Simulation summary

crystal  space group  method  result
Sc2Pt3AuSi4  P-4m2  r²SCAN  ⟨q_Bader⟩(Sc) 1.67 e; ⟨q_Bader⟩(Pt) -2.22 e; ⟨q_Bader⟩(Au) -1.02 e; ⟨q_Bader⟩(Si) 1.09 e
TiFe6Ga  Cmmm  r²SCAN  ⟨q_Bader⟩(Ti) 1.20 e; ⟨q_Bader⟩(Fe) -0.17 e; ⟨q_Bader⟩(Ga) -0.20 e
ZrTa4S8  P6_3/mmc  r²SCAN  ⟨q_Bader⟩(Zr) 2.08 e; ⟨q_Bader⟩(Ta) 1.62 e; ⟨q_Bader⟩(S) -1.07 e
TbS2  P4/nmm  r²SCAN  ⟨q_Bader⟩(Tb) 1.95 e; ⟨q_Bader⟩(S) -0.97 e
ThSiH  Cmcm  r²SCAN  ⟨q_Bader⟩(Th) 1.76 e; ⟨q_Bader⟩(Si) -1.09 e; ⟨q_Bader⟩(H) -0.68 e
K3LiPu2S6  C2/m  r2SCAN+rVV10  ⟨q_Bader⟩(K) 0.80 e; ⟨q_Bader⟩(Li) 0.92 e; ⟨q_Bader⟩(Pu) 1.98 e; ⟨q_Bader⟩(S) -1.21 e
NiRhZn  P-3m1  r²SCAN  ⟨q_Bader⟩(Ni) 0.08 e; ⟨q_Bader⟩(Rh) -0.47 e; ⟨q_Bader⟩(Zn) 0.38 e
CuZn5  Amm2  r²SCAN  ⟨q_Bader⟩(Cu) -0.17 e; ⟨q_Bader⟩(Zn) 0.03 e
Fr(H2SeO3)(HSeO3)  P1  r²SCAN  ⟨q_Bader⟩(Fr) 0.93 e; ⟨q_Bader⟩(H) 0.65 e; ⟨q_Bader⟩(Se) 2.06 e; ⟨q_Bader⟩(O) -1.17 e
ScPTe  Pmmn  r2SCAN+rVV10  ⟨q_Bader⟩(Sc) 1.63 e; ⟨q_Bader⟩(P) -0.70 e; ⟨q_Bader⟩(Te) -0.93 e
Sc3AlSe6  Cmc2_1  r²SCAN  ⟨q_Bader⟩(Sc) 1.81 e; ⟨q_Bader⟩(Al) 2.23 e; ⟨q_Bader⟩(Se) -1.27 e
MgIr2Ga3  Cmmm  r²SCAN  ⟨q_Bader⟩(Mg) 1.55 e; ⟨q_Bader⟩(Ir) -1.60 e; ⟨q_Bader⟩(Ga) 0.55 e